ωB97M-V//ωB97X-D3(BJ) gives gaseous NO (name: nitric oxide) a N 2p contribution to the orbital occupied by the extra electron at the optimized anion geometry of 62 %, an O 2p contribution to the orbital occupied by the extra electron at the optimized anion geometry of 36 % and a r_rms of the extra electron's orbital in the relaxed anion of 1.3 Å. ωB97M-V//ωB97X-D3(BJ) gives gaseous In(NMe2)2 (name: bis(dimethylamido)indium) a N 2p contribution to the orbital occupied by the extra electron at the optimized anion geometry of 36 %, an In 5s contribution to the orbital occupied by the extra electron at the optimized anion geometry of 29 %, an In 5p contribution to the orbital occupied by the extra electron at the optimized anion geometry of 19 %, a H 1s contribution to the orbital occupied by the extra electron at the optimized anion geometry of 8 % and a r_rms of the extra electron's orbital in the relaxed anion of 2.4 Å.